First-principles data

[hybrid DFT (HSE06)] Mg3Zn3S5Se (space group P1, triclinic): mixing energy relative to Zn6S5Se and Mg6S5Se in the R3 structure = 6.584 meV per atom